We ran HSE06 on Mg(Si)–C(Si) in 4H-SiC (4H polytype, charge 0, spin 1, on the hexagonal site of Si and the quasi-cubic site of Si, about C1 symmetry, nucleus: Mg with 4 C at 2.09 to 2.21 Å, part of the defect, 3.12 Å from the atom with the most spin) (remark: the ground state is unsure; the isotropic part lacks core polarization) and found that its principal value of A(²⁵Mg) with the lowest magnitude is 1.81 MHz, its ²⁵Mg HFC principal component Aii (middle in magnitude) is 6.13 MHz and its largest-magnitude principal value of the ²⁵Mg hyperfine tensor is 6.49 MHz.

When Mg(Ga)–Ca(Ga) in wurtzite GaN in P6_3mc (charge 0, spin 1, about C1 symmetry, nucleus: Mg with 4 N at 2.00 to 2.09 Å, part of the defect, 2.09 Å from the atom with the most spin) is calculated with HSE06 (remark: the isotropic part lacks core polarization), the principal value of A(²⁵Mg) with the lowest magnitude is 1.44 MHz, the ²⁵Mg HFC principal component Aii (middle in magnitude) is 2.13 MHz and the largest-magnitude principal value of the ²⁵Mg hyperfine tensor is 2.20 MHz.

We ran HSE06 on V(As)–Mg(Ga) in zinc-blende GaAs in F-43m (charge +1, spin 1/2, about C3v symmetry, nucleus: Mg with 3 As at 2.55 to 2.56 Å, part of the defect, 4.09 Å from the atom with the most spin) (remark: this charge is never the stable one; not fully relaxed; the isotropic part lacks core polarization) and found that its principal value of A(²⁵Mg) with the lowest magnitude is -3.80 MHz, its ²⁵Mg HFC principal component Aii (middle in magnitude) is -3.80 MHz and its largest-magnitude principal value of the ²⁵Mg hyperfine tensor is -7.52 MHz.

When Zr(Al)–Mg(Al) in wurtzite AlN in P6_3mc (charge +1, spin 1/2, about Cs symmetry, nucleus: Mg with 4 N at 1.99 to 2.18 Å, part of the defect, 2.18 Å from the atom with the most spin) is calculated with HSE06 (remark: the isotropic part lacks core polarization), the principal value of A(²⁵Mg) with the lowest magnitude is 3.16 MHz, the ²⁵Mg HFC principal component Aii (middle in magnitude) is 9.76 MHz and the largest-magnitude principal value of the ²⁵Mg hyperfine tensor is 9.80 MHz.

We ran HSE06 on Mg(Ga)–Fe(Ga) in monoclinic Ga2O3 (charge +1, spin 3/2, on the Ga site with 6 O at a mean 2.00 Å and the Ga site with 6 O at a mean 2.00 Å, about C1 symmetry, nucleus: Mg with 6 O at 1.97 to 2.20 Å, part of the defect, 3.08 Å from the atom with the most spin) (remark: the ground state is unsure; the isotropic part lacks core polarization) and found that its principal value of A(²⁵Mg) with the lowest magnitude is -0.40 MHz, its ²⁵Mg HFC principal component Aii (middle in magnitude) is -0.40 MHz and its largest-magnitude principal value of the ²⁵Mg hyperfine tensor is -1.13 MHz.

We ran HSE06 on Cu(i)–Mg(Hf) in m-HfO2 (charge 0, spin 1/2, about C1 symmetry, nucleus: Mg with 6 O at 2.01 to 2.33 Å and 1 Cu at 2.46 Å, part of the defect, 2.46 Å from the atom with the most spin) (remark: the isotropic part lacks core polarization) and found that its principal value of A(²⁵Mg) with the lowest magnitude is 0.52 MHz, its ²⁵Mg HFC principal component Aii (middle in magnitude) is 1.04 MHz and its largest-magnitude principal value of the ²⁵Mg hyperfine tensor is 1.09 MHz.

We ran HSE06 on N on O's site next to N on O's site in MgO in Fm-3m (charge +1, spin 1/2, about D2h symmetry, nucleus: Mg with 5 O at 2.07 to 2.12 Å and 1 N at 2.25 Å, 2.25 Å from the atom with the most spin, mean of 4 alike) (remark: this charge is never the stable one; the isotropic part lacks core polarization) and found that its principal value of A(²⁵Mg) with the lowest magnitude is -6.89 MHz, its ²⁵Mg HFC principal component Aii (middle in magnitude) is -6.97 MHz and its largest-magnitude principal value of the ²⁵Mg hyperfine tensor is -10.3 MHz.